CaYSc2 (space group P4mm) was studied in DFT-r2SCAN, where its density of states at the Fermi level equals 0.44 per eV per atom.
Ba2Ag3Zn2 (space group Cmcm) was studied in DFT-r2SCAN, where its density of states at the Fermi level equals 0.55 per eV per atom.
Within DFT-r2SCAN, AlAu14Cr (space group Amm2, orthorhombic) is found to have a density of states at the Fermi level of 0.30 per eV per atom.
Within DFT-r2SCAN, CrFeGeSe4 (space group P4122, tetragonal) is found to have a density of states at the Fermi level of 0.17 per eV per atom.
Within DFT-r2SCAN, Rh3Y (space group P63/mmc, hexagonal) is found to have a density of states at the Fermi level of 0.81 per eV per atom.
Within DFT-r2SCAN, CLa3Pb (space group Pm-3m, cubic) is found to have a density of states at the Fermi level of 0.49 per eV per atom.
NiPtTa (space group Ama2, orthorhombic) was studied in DFT-r2SCAN, where its density of states at the Fermi level equals 0.38 per eV per atom.
PSe4Y5 (space group I4/mmm, tetragonal) was studied in DFT-r2SCAN, where its density of states at the Fermi level equals 0.41 per eV per atom.
La3Ru2Sn3 (space group C2/m, monoclinic) was studied in DFT-r2SCAN, where its density of states at the Fermi level equals 0.59 per eV per atom.
Within DFT-r2SCAN, FeNiAu2 (space group P4mm) is found to have a density of states at the Fermi level of 0.44 per eV per atom.
BiSi2Zr5 (space group I4/mcm, tetragonal) was studied in DFT-r2SCAN, where its density of states at the Fermi level equals 0.77 per eV per atom.
Within DFT-r2SCAN, AgGa2Y3 (space group P4/mmm, tetragonal) is found to have a density of states at the Fermi level of 0.64 per eV per atom.